{"compound": "Au₂K₃O₂Rb₃", "space_group": "P4̄m2, No. 115", "method": "SevenNet-l3i5 (machine-learned potential)", "lowest optical phonon at the zone centre (negative if imaginary) [cm⁻¹]": 30.20}
{"compound": "CdHg₄Te₅", "space_group": "Imm2, No. 44", "method": "LDA", "energy of formation [eV/atom]": -0.16}
{"compound": "MgO₂Zn", "space_group": "P4/mmm, No. 123", "system": "biaxial ε_∥ = -1.5%, (100) plane", "method": "GW (G0W0 from PBE)", "calculated band gap [eV]": 3.16, "measured": "Mg0.5Zn0.5O (alloy): band gap 4.5 eV (film)"}
{"compound": "GaIn₃S₄", "space_group": "P3m1, No. 156", "system": "keeping the In₃GaSe₄ lattice", "method": "GW (G0W0 from PBE)", "calculated band gap [eV]": 1.01}
{"compound": "GeP₂Zn", "space_group": "Pna2₁, No. 33", "method": "GGA-PBE", "hole mass (harmonic mean over directions) [m_e]": 0.222, "measured": "GeP2Zn (chalcopyrite, I-42d): hole mass 0.5 m_e"}
{"compound": "SSeW", "system": "nanosheet, biaxial strain ε_∥ = -1.5%", "method": "rSCAN", "remark": "doubtful", "electron affinity [eV]": 3.32}
{"compound": "C₃Ti₄", "space_group": "R3m, No. 160", "system": "[0001] axis strained uniaxially by +1%", "method": "GGA-PBEsol", "density of states within about 0.2 eV of the Fermi level [states/eV per atom]": 0.393, "energy relative to the unstrained cell [meV/atom]": 0.901, "uniaxial stress, positive in tension [GPa]": 2.675}
{"compound": "FeIr2Ni", "space_group": "P4/mmm", "method": "GGA-PBE", "remark": "not the ground state", "density [g/cm³]": 16.11, "mean distance to the nearest neighbour [Å]": 2.601, "lattice constant a [Å]": 2.676, "lattice constant c [Å]": 7.181, "mean distance from the Ir site to its 12 nearest neighbours [Å]": 2.631}